Simulation summary

B1 sodium bromide by GW (G0W0@LDA) => calculated band gap 6.5 eV [measured: band gap = 7.7 eV (single crystal)]
ScGa2AlN4 (P-42m), at 16 GPa by GW (G0W0@PBE) => calculated band gap 4.2 eV